Calculated properties

RbYIn2Br6 [R3], -0.8% (10-10) biaxial strain by DFT (PBEsol) => energy relative to the unstrained structure 0.134 meV per atom, direction-averaged in-plane stress σip (positive for tension) -0.050 GPa
ZrBi2Sb [Cmc21] by HSE06 hybrid DFT => enthalpy of formation -0.32 eV per atom
VSn4S8Se2 [P3m1] by r²SCAN+rVV10 => electronic density of states near the Fermi level (within about 0.4 eV) 0.183 states/eV per atom, electron spin polarization in an energy window around EF 67.24 %, largest local spin magnetic moment μ_spin 1.421 Bohr magnetons
GaPbBi2 [Fm-3m] by SevenNet-l3i5 (machine-learned potential) => lowest q = 0 optical phonon frequency ν_opt (minus sign if imaginary) 30.68 1/cm
C3H5N9 [P-1], +1% (001) biaxial strain by rVV10 => electron band mass 2.46 m_0
MgZrPdCd [F-43m] by PET-OMat-S (machine-learned potential) (remark: without LO-TO splitting) => highest-frequency Γ mode without LO–TO splitting 230 1/cm
Al5Te6 [C2/m], on the lattice of In5Te6 by optB88-vdW => electronic density of states near the Fermi level (within about 0.4 eV) 0.315 states/eV per atom
Pd7Al [Fm-3m] by OFR2 => volume per atom 14.4 A^3/atom